Calculated properties

## an isolated pair of neutral Cl and Ru atoms, lowest electronic state found, relative to the separate atoms
scalar-relativistic Hartree-Fock results
remark: not checked against measurements
pair interaction energy at an interatomic distance of 2 Å: -1.269 eV